Simulation summary

| Crystal | Functional | Remark | Rate constant k(25 °C) per path for descent of the step by hopping [s⁻¹] | Rate constant k(100 °C) per path for descent of the step by hopping [s⁻¹] | Rate constant k(250 °C) per path for descent of the step by hopping [s⁻¹] | Rate constant k(400 °C) per path for descent of the step by hopping [s⁻¹] |
|---|---|---|---|---|---|---|
| one Ta adatom at the A step of Ni(111), the step with a square microfacet | transition-state theory on r²SCAN+rVV10 with RPBE's prefactor | this method missed its lab check on barriers; the adatom is metastable, as it's lower once it enters or rearranges the surface | 7e-09 | 9.2e-05 | 4.6 | 1900 |